First-principles data

1. α-Al$_2$O$_3$, Si$_{Al}$–V$_{Al}$ center, charge -1, spin 1/2, about C1 symmetry, nucleus: Al with 6 O at 1.86 to 1.94 Å, 1.89 Å from the atom with the most spin: r²SCAN on HSE06 geometries e²qQ/h of ²⁷Al -3.28 MHz, N↑ − N↓ in the atom's Voronoi cell -0.006 electrons
2. 2H-AlN, point defect Ge$_{N}$, charge +2, spin 3/2, about C3v symmetry, nucleus: Al with 4 N at 1.86 to 1.90 Å, 4.9 Å from the atom with the most spin, mean of 6 alike: DD-PBE0 on HSE06 geometries e²qQ/h of ²⁷Al -3.79 MHz, N↑ − N↓ in the atom's Voronoi cell 0.006 electrons